Computed values

We ran r²SCAN+rVV10 on a cluster of 5 Ni atoms on the bare GaN(10-10) surface (lowest form found, unreacted with the surface) (remark: this method missed its lab check) and found that its cluster binding energy per atom vs. separated adatoms on the surface (positive = bound) is 0.92 eV, its E_detach (one atom to an isolated adatom) is 1.29 eV, its formation energy per atom with respect to bulk metal is 1.14 eV, its E_b = (E_slab + n E_atom − E_cluster/slab)/n is 3.70 eV and its energy cost of dividing into two surface-bound clusters with 3 and 2 atoms is 1.04 eV.
We ran transition-state theory with Eckart tunneling on PBE0-D3(BJ)//ωB97X-D3(BJ) on the metathesis reaction Rh(CH2CHCH2)3 + AlI3 → Rh(CH2CHCH2)2I + Al(CH2CHCH2)I2 in the gas phase (remark: not checked against measurements; overstated, as the saddle lies below the reactants) and found that its log₁₀ of the second-order rate constant (cm³ molecule⁻¹ s⁻¹) in the infinite-pressure limit at 100 °C is -13.4, its log₁₀ of the second-order rate constant (cm³ molecule⁻¹ s⁻¹) in the infinite-pressure limit at 200 °C is -12.4, its log₁₀ of the second-order rate constant (cm³ molecule⁻¹ s⁻¹) in the infinite-pressure limit at 300 °C is -12.7 and its log₁₀ of the second-order rate constant (cm³ molecule⁻¹ s⁻¹) in the infinite-pressure limit at 400 °C is -13.2.
When interstitial F in diamond cubic Si in Fd-3m (charge +1, atom: Si with 1 F at 1.75 Å and 3 Si at 2.33 Å, 1.7 Å from the defect) is calculated with r²SCAN ΔSCF (remark: such values missed their lab check; one k-point can split like atoms by about 0.3 eV; the frozen core may make Si's shifts 10 to 20% too large), the Si 2p core-level shift relative to the perfect crystal is 1.60 eV, the initial-state term of ΔE_B(Si 2p) (defective minus perfect crystal) is 1.45 eV and the final-state term of the Si 2p CLS (referenced to the defect-free bulk) is 0.15 eV.
When the surface reaction CH3N(CH2)CH2CH2N(CH3)CH3_ads → CH3N(CH)CH2CH2N(CH3)CH3_ads + H_ads on CoAl(110), Al/Co termination is calculated with rev-vdW-DF2, the C–H distance in the transition state, breaking bond is 1.64 Å, the transition-state imaginary-mode wavenumber with immobile slab atoms, sign dropped is 750 cm⁻¹, the net atomic Bader charges summed over the adsorbate in the transition state is -0.65 e and the ΔZPE‡ (forward) is -0.12 eV.
When the reaction [C6H5N]H* + Hf(NMe2)4 → [C6H5N]Hf(NMe2)3* + HNMe2 (Hf(NMe2)4 = tetrakis(dimethylamido)hafnium) at a full inhibitor layer of aniline (bound by aniline → C6H6N* + ½ H2; 2.0 per nm²) on Co(0001) (clean surface) (1.47 nm² cell) is calculated with optB88-vdW//r²SCAN+rVV10 (remark: not checked against measurements; the separated products may be too high), the ΔE, separated reactants → separated products is -0.95 eV.
When the H–vacancy complex in Hf in P6_3/mmc, #194 (H next to 3 Hf) is calculated with r2SCAN, the H vibrational energy ħω (lowest of three modes, frozen host lattice) is 94 meV, the second-lowest of the three local vibrational mode energies of H (host atoms fixed) is 128 meV and the vibrational quantum hν of H in a rigid host (stiffest of three modes) is 180 meV.
When Se at the O position in indium gallium zinc oxide (InGaZnO4) in P2/m, #10 (with its cations ordered, on the O site with 1 Ga + 3 In neighbours at a mean 2.15 Å, net spin 0 μB at charge +4 and 1 μB at charge +3) is calculated with DD-r²SCAN (remark: it has rearranged away from the named sites; one charge is never the lowest (negative U); an unsure charge correction; from an extrapolated curve; such values missed their lab check), the reorganisation energy λ for q = +3, starting at the q = +4 equilibrium geometry is 1.70 eV and the dimensionless Huang–Rhys coupling constant S for the defect relaxing in charge state +3 from its charge +4 geometry is 68.
When the gas-phase oxidative addition RhCp + SiH2Cl2 → RhH(SiHCl2)Cp is calculated with PW6B95-D3(BJ)//ωB97X-D3(BJ) (remark: the same calculation in ωB97M-V missed its lab check on transition metals' reaction enthalpies), the molar reaction enthalpy Δ_rH at T = 298 K is -208.4 kJ mol⁻¹.